Formula & System & Functional & Nearest Al neighbor distance of the N solute [Å] & Nearest Ir neighbor distance of the N solute [Å] & Q_Bader(N solute) [e] & Atomic volume of the N solute (Voronoi) [Å³] \\
\hline
interstitial nitrogen impurity at the Σ5 (310)[001] symmetric tilt grain boundary of CsCl-type IrAl & most stable site, solute coverage of 1 atom per 0.85 nm² & r²SCAN & 1.83 & 2.16 & -1.89 & 10.8 \\